Mg3SeO6 [R-3, no. 148] was studied in MACE-MPA-0+D3(BJ) (machine-learned potential), where its enthalpy of formation equals -2.2 eV/atom. HfW [Pm-3m] was studied in MACE-MPA-0 (machine-learned potential), where its enthalpy of formation equals 0.2 eV/atom. Within SevenNet-l3i5 (machine-learned potential), BiSnSbTe4 [R3m, no. 160] (remark: doubtful: it includes the strain energy of another functional's geometry) is found to have an enthalpy of formation of -0.2 eV/atom. PtNiGeSi [Pmn21] was studied in GGA-PBE (remark: doubtful: it includes the strain energy of another functional's geometry), where its enthalpy of formation equals -0.5 eV/atom. Within GGA-PBEsol, RuNiGe2 [P21] is found to have an enthalpy of formation of -0.3 eV/atom. Pb2Si4C5Ge [Pm, no. 6] was studied in PET-MAD-S 1.6 (machine-learned potential), where its enthalpy of formation equals 0.5 eV/atom. Ni7Pt5Fe3Mn [P2, no. 3] was studied in GGA-PBEsol, where its enthalpy of formation equals -0.2 eV/atom. Na3LiTa4O12 [R32] was studied in GGA-PBEsol, where its enthalpy of formation equals -2.7 eV/atom.